Simulation summary

| Formula | Case | Functional | Remark | Solute binding energy relative to a substitutional site in bulk Cu, negative if bound [eV] |
|---|---|---|---|---|
| fcc Cu Σ19(331)[1-10] STGB containing a solute P atom | substituting for Cu 0.9 Å from the boundary plane, one solute atom per 1.11 nm² | r2SCAN | this method missed its lab check | -0.53 |